HfSn₃O₈ (space group P2/m) by SCAN -> CBM effective mass 0.25 m_e
L10 CoPd by PET-OMat-S (machine-learned potential) -> volume per atom 13.3 Å^3/atom
sphalerite-type cadmium(II) telluride, at the lattice parameters of HgTe by DFT-PBE -> Hill shear modulus 13.45 GPa, Hill Young's modulus E_H 35.43 GPa, C11 43.59 GPa, C12 26.79 GPa, C44 18.42 GPa [observed: unstrained CdTe (F-43m): shear modulus = 14.2 GPa, Young's modulus = 38 GPa (polycrystal, 298 K); unstrained CdTe (cubic, F-43m): C12 = 36.5 GPa (single crystal, 300 K, ultrasonic or resonance frequency), C44 = 20.4 GPa; unstrained CdTe (zincblende, F-43m): C11 = 53.51 GPa (298 K)]
Pb₃SO₆ (space group Cmcm) by rev-vdW-DF2 -> D_calc 6.875 g/cm^3, average distance from each atom to its closest neighbor 1.893 Å, unit cell dimension a 10.33 Å, cell length b 11.80 Å, unit-cell parameter c 5.943 Å, average distance from the S site to its 4 nearest neighbors 1.491 Å [observed: Pb3SO6 (β, monoclinic, P21/m): density = 7.59 g/cm³]
PdNiSn₂ (space group Pmn2₁) by DFT-PBEsol -> density of electronic states g(E) within roughly 0.2 eV on either side of the Fermi level 0.265 states/eV per atom
CaMnN₂ (space group P6₃/mmc), magnetic ordering: ferromagnetic by DFT-PBEsol -> magnetization M 0.73 μB/atom
Mo₂CuAl (space group P4/mmm) by DFT-PBE (remark: doubtful: the cell is unstable against strain in DFT) -> C11 212.4 GPa, C12 255.5 GPa, C13 119.2 GPa, C33 280.5 GPa, C44 104.6 GPa
C14 Laves phase ZrCr₂ by DFT-PBEsol -> enthalpy of formation -0.02 eV/atom
Cu₆SnGe (space group Pmm2), uniaxial strain ∥ [001]: +3%, transverse dimensions constant by DFT (LDA) -> density of electronic states g(E) within roughly 0.2 eV on either side of the Fermi level 0.290 states/eV per atom
MnGe₃S₂Se₂ (space group Imm2), -1.5% equibiaxial strain in (001) by MACE-MPA-0 (machine-learned potential) -> strain energy 4.837 meV per atom, average in-plane stress (σ_xx + σ_yy)/2 (tensile > 0) -2.551 GPa
PbSi₃C₂Ge₂ (space group P3m1) by rev-vdW-DF2 -> volume per atom 16.8 Å^3/atom
Y6TaNbO14 (space group C2/m) by DFT-PBE -> enthalpy of formation -3.41 eV/atom
LiCO₂ (space group P2₁/c) by DFT-PBEsol -> calculated minimum direct energy gap 3.356 eV
SbTiO3 (space group R3m) by AM05 (remark: doubtful: it includes the strain energy of another functional's geometry) -> enthalpy of formation -2.03 eV/atom
Na2BaMgPNO8 (space group P3), +3.6% uniaxial strain along [11-20], other dimensions held by PBE0@PBE -> calculated band gap E_g 6.90 eV
Ta₂VN₃ (space group P6̄) by PET-OMat-S (machine-learned potential) -> min. optical phonon freq. at Γ (imag. as negative) 151.0 cm^-1
GaN (gallium mononitride) (space group P6₃/mmc) by DFT-PBEsol -> ΔE relative to the WZ phase 574.2 meV per atom
HfSeTe, sheet, +3% biaxial strain in its plane by RPBE -> strain energy 14.20 meV per atom, average in-plane stress (tensile positive) 1.722 N/m
MnCoNi₆ (space group C2/m), -0.5% equibiaxial strain in (001) by MEAM (force field) -> strain energy 0.504 meV per atom, average in-plane stress (σ_xx + σ_yy)/2 (tensile > 0) -1.456 GPa
WS₃ (tungsten(VI) sulfide) (space group Pm3̄m) by DFT-PBEsol -> volume per atom 25.0 Å^3/atom
ScTaMn4 (space group P-6m2), +2.4% biaxial strain in the (0001) plane by DFT-PBE -> density of electronic states g(E) within roughly 0.4 eV on either side of the Fermi level 1.319 states/eV per atom
Au₃AgIn (space group P3m1) by PET-OMat-S (machine-learned potential) -> C11 90.93 GPa, C12 101.7 GPa, C13 69.67 GPa, C33 125.8 GPa, C44 5.69 GPa
TaWSi₂ (space group P4/mmm) by MACE-MPA-0 (machine-learned potential) -> volume per atom 15.7 Å^3/atom
Mo4FeCoB4 (space group P4/m) by MACE-MPA-0 (machine-learned potential) -> volume per atom 10.3 Å^3/atom